Simulation summary

saddle point for the gas-phase Hf(CH3O)4 + N2H4 → Hf(NH2NH)(CH3O)3 + CH3OH protonolysis reaction, singlet path / ωB97X-D3(BJ) / forming H–O bond length 1.19 Å / H–O Mayer bond order (forming bond) 0.52
transition state of the gas-phase reaction Mo(cyclo[CH2CHCHCHCHCHCH])(CO)2 + Si(OH)(OSiH3)3 → MoH(OSi(OSiH3)3)(cyclo[CH2CHCHCHCHCHCH])(CO)2, singlet path; second reactant: a molecular model of a lone silanol; surface modeled: silica / ωB97X-D3(BJ) / length of the breaking H–O bond 1.41 Å / MBO of the breaking H–O bond 0.22 / forming Mo–H bond length 1.70 Å / Mo–H Mayer bond order (forming bond) 0.51 / forming Mo–O bond length 2.18 Å / Mo–O Mayer bond order (forming bond) 0.36
transition state of the gas-phase reaction MoCp2 + Si(OH)(CH3)(OSiH3)2 → MoH(OSi(CH3)(OSiH3)2)Cp2, triplet path; second reactant: a molecular model of a silanol beside a methyl; surface modeled: a low-k organosilicate / ωB97X-D3(BJ) / length of the breaking H–O bond 1.62 Å / MBO of the breaking H–O bond 0.11 / forming Mo–H bond length 1.69 Å / Mo–H Mayer bond order (forming bond) 0.69 / forming Mo–O bond length 2.80 Å / Mo–O Mayer bond order (forming bond) 0.20
the gas-phase reaction Mo(MeCp)(CO)(NO) + Si(OH)(CH3)(OSiH3)2 → MoH(OSi(CH3)(OSiH3)2)(MeCp)(CO)(NO), second reactant: a molecular model of a silanol beside a methyl; surface modeled: a low-k organosilicate / ωB97X-D3(BJ) (remark: the path may end in a higher isomer of the product) / H···O distance for the cleaved bond in the product 3.49 Å / H-O Mayer BO (cleaved bond, product) 0.00 / d(Mo–H) of the new bond in the product 1.69 Å / Mo–H Mayer bond order in the product (new bond) 0.76 / d(Mo–O) of the new bond in the product 2.04 Å / Mo–O Mayer bond order in the product (new bond) 0.71
gas-phase reaction Ru(cymene) + C6H5OH → RuH(OC6H5)(cymene), second reactant: a molecular model of a phenolic hydroxyl; surface modeled: an oxidised carbon mask, or a resist; cymene: p-cymene / ωB97X-D3(BJ) / r(H-O) for the reacting bond of reactant 2 0.96 Å / Mayer bond order of the reacting H-O bond in the second reactant 0.96